Computed values

Within HSE06, In2SSe2 (space group Cc, no. 9) is found to have a calculated band gap of 1.93 eV.